Computed values

compound & space group & functional & remark & bulk modulus K [GPa] \\
\hline
AuAgZnIn & F-43m & hybrid DFT (HSE06) & - & 93 \\
AgTaCu2 & P-6m2 & DFT-PBEsol & - & 150 \\
VAu2 & I4/mmm, #139 & hybrid DFT (HSE06) & not the ground state & 122 \\
MoPd3 & P63/mmc & PET-OMAD-S (machine-learned potential) & - & 224 \\
Ba3O2S & P-3m1 & DFT-PBEsol & - & 64 \\
RbNa2Sc3Se6 & Cm, #8 & DFT-PBEsol & - & 44 \\
Mg2AuN & R-3m, #166 & PET-OMat-S (machine-learned potential) & - & 82 \\
NbMoRhAl5 & Pmm2, #25 & MACE-MPA-0 (machine-learned potential) & - & 155 \\
AlPTe3Se & P1, #1 & SevenNet-l3i5 (machine-learned potential) & - & 14 \\
SnWMoSe6 & Cm, #8 & rVV10 & - & 35 \\
CuTa2Sb3 & P-4m2 & DFT-PBEsol & - & 142 \\
CaPt3P & P4mm & hybrid DFT (HSE06) & - & 152 \\